harmonic transition-state theory on RPBE//rev-vdW-DF2 gives the elementary step HCO* + * → CO* + H* on Ru(0001) (remark: no saddle, as the path falls straight to the products) a decadic logarithm of the forward rate coefficient in s⁻¹ at 200 °C of 13.0, a decadic logarithm of the forward rate coefficient in s⁻¹ at 300 °C of 13.1, a decadic logarithm of the forward rate coefficient in s⁻¹ at 400 °C of 13.1 and a log10 kb (s⁻¹ per site, unit coverages) at 300 °C of 0.1.
harmonic transition-state theory on r²SCAN+rVV10//rev-vdW-DF2 gives the surface reaction MoOCl4_ads → MoCl4_ads + O_ads on Mo(110) with 7.1 × 10¹⁴ cm⁻² of preadsorbed CH3 (1.12 nm² cell) (remark: the same calculation in rev-vdW-DF2 missed its lab check on clean surfaces' barriers; the layer rearranges into a higher form than its reference, and a lower one may exist; the barrier may be too high, as the path starts above the reactants' lowest state; may be too fast, as any rise to the separated fragments isn't counted) a decadic logarithm of the forward rate coefficient in s⁻¹ at 200 °C of 3.8, a decadic logarithm of the forward rate coefficient in s⁻¹ at 300 °C of 5.3 and a decadic logarithm of the forward rate coefficient in s⁻¹ at 400 °C of 6.4.